Calculated properties

[HSE] BePbCd2S4 (#121): density = 4.979 g/cm3, average nearest-neighbor distance ⟨dNN⟩ = 2.323 Å, a-axis lattice constant = 6.023 Å, c = 10.47 Å, average distance between Cd and its 4 nearest neighbours = 2.557 Å
[GGA-PBEsol] BaCuGe2 (#166), keeping the BaPdGe2 lattice: (ρλ)_c = 23.99 10⁻¹⁶ Ω m²
[GGA-PBEsol] GeSi5 (#44): computed E_gap = 0.44 eV
[GGA-PBEsol] ordered Mg0.75Zn0.25O (#156): formation enthalpy = -2.39 eV atom⁻¹
[GGA-PBEsol] CaNi4O8 (#166): net magnetic moment μ = 0.14 μ_B/atom
[GGA-PBEsol] NaCuC2 (P4/mmm), +1% uniaxial strain along [100] (remark: without LO-TO splitting): highest Γ-point phonon frequency = 1966 cm^-1
[HSE] ScTiCo4 (F-43m): computed E_gap = 0.00 eV
[r²SCAN] ScAuAg2 (#99): volume per atom = 18.4 Å^3/atom
[HSE] CdThF6 (#225): computed E_gap = 7.47 eV
[r²SCAN] Sm3CoSn (Pm-3m) (remark: doubtful): average DOS within approximately ±0.2 eV of the Fermi level = 1.766 states/eV per atom, spin polarization near the Fermi level = 89.84 %, largest atomic spin magnetic moment = 5.503 μB
[GGA-PBEsol] La2FeZnO6 (#148), under 20 GPa: lowest ω_opt(Γ) (< 0 if imaginary) = 77.45 cm^-1
[PET-OMAD-S (machine-learned potential)] YRuZn (#187): isotropic shear modulus μ (Hill approximation) = 34.89 GPa, Hill-averaged Young's modulus = 94.15 GPa, elastic tensor component C11 = 183.3 GPa, elastic tensor component C12 = 123.9 GPa, elastic tensor component C13 = 70.46 GPa, elastic tensor component C33 = 108.3 GPa